DD-PBE0 on HSE06 geometries gives substitutional osmium on the gallium site in InGaZnO₄ (IGZO) in P2/m (Ga and Zn ordered in rows, charge +3, spin 1, about Cs symmetry, nucleus: In with 6 O at 2.14 to 2.39 Å, 3.72 Å from the atom with the most spin) an e²Qq/h of ¹¹⁵In of 239 MHz and a local spin population from Voronoi analysis of 0.003 electrons.
r²SCAN with semicore states gives an O atom (bonded to 1 Ga and 3 Zn at 1.87 to 2.26 Å) in a-Ga-Zn-O (cation ratio Ga:Zn = 2:1) (defect-free, quenched sample 1) (remark: such values missed their lab check; a learned potential made the glass) a ¹⁷O QCC (C_Q) of -2.71 MHz.
r²SCAN on r²SCAN+rVV10 geometries gives one Kr atom in amorphous SiOCN with 11% H (modelled as Si40O40N18C10H14) (at one cell's bottleneck, in a ring of 9 Si, 6 N and 3 O atoms, centred 1.64 Å from the nearest atom of the undisturbed glass, closest contact Kr to H 2.42 Å) (remark: not checked against measurements; the glass is a bond-switching model) an overall permeation barrier along the optimal minimum-energy path (MEP) through the glass, referenced to the isolated gas species of 1.80 eV and a diffusion activation energy E_D (maximum along the most favourable pathway through the glass, measured from the most stable site) of 1.87 eV.
ωB97M-V/C-PCM//B3LYP-D4 predicts that the aqueous cleavage of the Al-Sb bond of Al(OH)2(H2O)-SbH2 (a cluster model of AlSb) by H3PO4 (3 further explicit waters, etchant at 1 mol/L, a path on which the metal first binds the new group) (remark: this method missed its lab check; includes the metal's uptake of water; the metal may hold too few waters) has a Gibbs energy ΔG of the post-reactive complex relative to the reactants at infinite separation (25 °C) of -104.4 kJ/mol.